Within r2SCAN, a Zn atom (with a share of the trapped electrons; neighbours O at 2.00, 2.02 and 2.07 Å; nearest metal In at 2.60 Å; 4.19 Å from the defect) at interstitial H (charge -1; as a hydroxyl; nearest metals Zn at 2.4 Å, In at 2.6 Å, Ga at 2.6 Å, In at 2.7 Å and In at 2.9 Å) in amorphous multicomponent oxide with In, Ga and Zn cations in a mole ratio of 3:1:1 (remark: a learned potential made the glass; metals trap two of the electrons, and in HSE06 such forms are almost never as stable as charge +1; includes a lasting rearrangement of the glass) is found to have a gain of s electrons in the atom's sphere (relative to the same atom without the defect) of 0.06.
The etch step H(g) → H (on the site's own Si), with the surface's Si-C parted (the first reaction of H• near the Si-O back bond of (*CH2)2(*O)SiF; CH2 in place of two of the site's O neighbours) on α-cristobalite SiO2(101) with 4.9 single silanols per nm² (1.63 nm² cell) was studied in r2SCAN+rVV10 (remark: this method missed its lab check on barriers; another bond may react more easily; semilocal DFT tends to lower or remove radicals' barriers), where its activation barrier (from the adsorbed state) equals 0.67 eV, its transition-state energy (relative to the separated reactants) equals 0.57 eV and its reverse barrier equals 0.54 eV.
the gas-phase protolysis SiF(OCH3)3 + HF → SiF2(OCH3)2 + CH3OH was studied in transition-state theory with Eckart tunneling on PBE0-D3(BJ)//ωB97X-D3(BJ) (remark: the same calculation in ωB97M-V missed its lab check on rates), where its log10 of the rate constant in cm³ molecule⁻¹ s⁻¹ (100 °C, high-pressure limit) equals -20.9, its log10 of the rate constant in cm³ molecule⁻¹ s⁻¹ (200 °C, high-pressure limit) equals -19.3, its log10 of the rate constant in cm³ molecule⁻¹ s⁻¹ (300 °C, high-pressure limit) equals -18.3 and its log10 of the rate constant in cm³ molecule⁻¹ s⁻¹ (400 °C, high-pressure limit) equals -17.5.
the fragmentation of surface-bound SiH3CH3 into surface-bound CH3 and SiH3 on silicon-terminated NbSi2(10-12) with 13.7 predeposited silicon atoms per square nanometer (1.53 nm² cell) was studied in harmonic transition-state theory on rev-vdW-DF2 (remark: this method missed its lab check on clean surfaces' barriers; the surface itself rearranges; the layer rearranges into a higher form than its reference, and a lower one may exist; the layer has a lower arrangement that the search missed), where its log10 of the backward rate constant in s⁻¹ (300 °C, per site at unit coverages) equals -9.9.
An O atom (bonded to 3 Ga; 3.06 Å from the defect) at an O vacancy (charge +2; the missing O was bonded to 1 In and 2 Ga; nearest metals Ga at 1.9 Å, In at 2.2 Å, Ga at 2.3 Å, Ga at 3.2 Å and Ga at 3.3 Å) in amorphous oxide of In and Ga in the atomic ratio 1:5 was studied in r2SCAN (remark: such values missed their lab check; a learned potential made the glass), where its quadrupole coupling C_Q of ¹⁷O equals 5.44 MHz and its field-gradient asymmetry η equals 0.72.
Within PBEsol on HSE06 geometries, a carbon–boron defect pair (CN–BSi) in sinoite (disilicon dinitride oxide) (charge -1, spin 1/2, about C1 symmetry, nucleus: Si with 1 O at 1.63 Å and 3 N at 1.70 to 1.74 Å, 4.2 Å from the atom with the most spin) is found to have a net spin on the atom (in its Voronoi cell) of 0.003 electrons.
bond-breaking attack by aqueous HF, with H3O⁺ present, on the Zr–O bond of the Zr-silicate model cluster Zr(OSiH3)2(OH)–OSiH3 (3 further explicit waters, etchant at 1 mol/L, its parts already together, a second alternative to the lowest path found, a path on which the metal first binds the new group) was studied in ωB97M-V/SMD//B3LYP-D4 (remark: this method missed its lab check; the vibrations don't confirm a saddle; the metal has fewer neighbors than in many solids, so may react far more easily than its film; the metal may hold too few waters; ωB97M-V's barriers on metals are below measured ones; forms with a further bridge, which can be much lower, were left out), where its Gibbs energy barrier at 25 °C (largest rise from the reactants or any minimum reached first) equals 47.0 kJ/mol.
Within r2SCAN+rVV10//rev-vdW-DF2, the reaction Ru(chd)(CO)3* → Ru(cyclo[CH2CHCHCHCHCH])(CO)3* + H* on Al-terminated RuAl(100) precovered with 1.9 CH3CH(CH2)CH3 per nm² (1.61 nm² cell, chd: 1,3-cyclohexadiene) (remark: the same calculation in rev-vdW-DF2 missed its lab check on clean surfaces' barriers; any barrier to entering the layer is left out) is found to have an energy of the transition state relative to the gas-phase reactant of -0.28 eV.
Within DD-r2SCAN, silicon-site zinc (ZnSi) in zinc blende SiGe (an ordered alloy, net spin 2 μB at charge 0 and 1 μB at charge -1) (remark: the spin is unsure; depends on the cell's size; from an extrapolated curve; such barriers missed their lab check, and real ones can be far lower) is found to have a classical capture barrier from the configuration-coordinate curves (hole capture at charge -1) of 0.24 eV.
A Zn atom (bonded to 4 O and 1 H; to 4 O without the defect; 1.97 Å from the defect) at interstitial H (charge -1; as H on metal; nearest metals Zn at 1.6 Å, Zn at 2.0 Å, Zn at 2.4 Å, Ga at 2.5 Å and Ga at 2.9 Å) in amorphous Ga-Zn oxide (Ga:Zn = 1:2) was studied in r2SCAN (remark: such values missed their lab check; a learned potential made the glass; usually not the lowest form at this charge; includes a lasting rearrangement of the glass), where its quadrupole coupling C_Q of ⁶⁷Zn equals -25.9 MHz and its field-gradient asymmetry η equals 0.71.
Within r2SCAN + T-matrix and Boltzmann transport, arsenic-site hydrogen (HAs) in indium arsenide (neutral, H relaxed off the site, like an interstitial beside a vacancy) (remark: this method missed its lab check; the host's gap nearly or wholly closes in this functional) is found to have a lattice thermal conductivity at 300 K (1e17 defects/cm³) of 24.1 W/(m K), a lattice thermal conductivity at 300 K (1e18 defects/cm³) of 23.4 W/(m K), a lattice thermal conductivity at 300 K (1e19 defects/cm³) of 18.9 W/(m K), a lattice thermal conductivity at 300 K (1e20 defects/cm³) of 9.81 W/(m K) and a lattice thermal conductivity at 300 K (1e21 defects/cm³) of 3.96 W/(m K).
Within PBEsol on r2SCAN geometries, iridium hopping between interstitial positions in rhodium silicide (Pnma) (axes b < a < c) (remark: not checked against measurements) is found to have a migration barrier (along [010]) of 1.25 eV, a migration barrier (in all three dimensions) of 2.52 eV, a solution energy at the highest saddle (against bulk Ir) of 4.31 eV, an energy of the true interstitial above the lowest form, where it takes a host atom's site of 0.32 eV and a migration barrier as a true interstitial, never resting on a host atom's site of 1.96 eV.
Within r2SCAN on r2SCAN+rVV10 geometries, one He atom in amorphous Y2O3 (at one cell's bottleneck, in a ring of 3 Y and 3 O atoms, centred 1.93 Å from the nearest atom of the undisturbed glass, closest contact He to O 2.12 Å) (remark: not checked against measurements; a learned potential made the glass) is found to have a barrier to permeation (highest point of the easiest path through the glass, relative to the free gas) of 1.46 eV and a barrier to diffusion (highest point of the easiest path through the glass, relative to the lowest site) of 1.13 eV.
Within r2SCAN on HSE06 geometries, a germanium–germanium defect pair (GeAl–GeAl) in aluminum nitride (charge +1, spin 1/2, about Cs symmetry, nucleus: Ge with 4 N at 1.94 to 2.20 Å, part of the defect and with the most spin) (remark: this charge is never the stable one) is found to have a quadrupole coupling eQVzz/h of ⁷³Ge of 12.1 MHz and a net spin on the atom (in its Voronoi cell) of 0.296 electrons.
Within r2SCAN, a hydrogen–silicon defect pair (H_i–Si_La) in hexagonal lanthanum oxide (charge 0) (remark: such values missed their lab check) is found to have an initial-state O 1s binding-energy shift from the perfect crystal (one atom 0.7 Å from the defect's centre) of 0.64 eV, an initial-state O 1s binding-energy shift from the perfect crystal (one atom 2.5 Å from the defect's centre) of 0.72 eV, an initial-state O 1s binding-energy shift from the perfect crystal (mean over 2 atoms 2.8 Å from the defect's centre) of 0.02 eV, an initial-state O 1s binding-energy shift from the perfect crystal (mean over 2 atoms 3.3 Å from the defect's centre) of 0.58 eV, an initial-state O 1s binding-energy shift from the perfect crystal (one atom 3.5 Å from the defect's centre) of 0.11 eV and an initial-state O 1s binding-energy shift from the perfect crystal (mean over 2 atoms 3.6 Å from the defect's centre) of -0.35 eV.
Within LAK on r2SCAN geometries, an O atom (bonded to 2 Ga and 1 Zn; 3.04 Å from the defect) at an O vacancy (charge 0; the missing O was bonded to 1 Ga and 2 Zn; nearest metals Ga at 1.5 Å, Zn at 1.6 Å, Zn at 1.8 Å, Zn at 2.9 Å and Zn at 3.8 Å) in amorphous oxide of Ga and Zn in the atomic ratio 1:1 (remark: such values missed their lab check; a learned potential made the glass) is found to have a quadrupole coupling C_Q of ¹⁷O of 4.61 MHz.